Computed values

compound	symmetry	case	theory	remark	p contribution to the site's PAW-sphere spin magnetisation [electrons]
α-aluminum(III) oxide	-	defect pair of a substitutional germanium impurity at the aluminum site and a substitutional carbon impurity at the oxygen site, charge 0, spin 1/2, about C1 symmetry, nucleus: O with 1 Ge at 1.89 Å and 3 Al at 1.89 to 1.97 Å, 2.92 Å from the atom with the most spin	HSE06	-	0.013
monoclinic gallium sesquioxide	-	defect pair of a substitutional zinc impurity at the gallium site and a substitutional calcium impurity at the gallium site, charge -1, spin 1/2, on the Ga site with 4 O at a mean 1.84 Å and the Ga site with 6 O at a mean 2.00 Å, about C1 symmetry, nucleus: O with 3 Ga at 1.86 to 1.98 Å, 2.98 Å from the atom with the most spin	HSE06	-	0.021
ordered Hf0.5Zr0.5O2	#7	defect pair of a substitutional nitrogen impurity at the oxygen site and a substitutional lanthanum impurity at the hafnium site, polar orthorhombic phase, Hf and Zr in alternate (001) planes, charge +1, spin 1/2, on the O site with 2 Hf and 2 Zr at a mean 2.19 Å, about C1 symmetry, nucleus: O with 2 Zr at 2.15 to 2.36 Å and 2 Hf at 2.18 to 2.33 Å, 2.57 Å from the atom with the most spin	HSE06	this charge is never the stable one	0.031
monoclinic zirconium(IV) oxide	-	defect pair of a substitutional hafnium impurity at the zirconium site and a substitutional carbon impurity at the oxygen site, charge +3, spin 1/2, on the O site with 3 Zr at a mean 2.09 Å, about C1 symmetry, nucleus: O with 4 Zr at 2.10 to 2.32 Å, 4.22 Å from the atom with the most spin	HSE06	-	0.010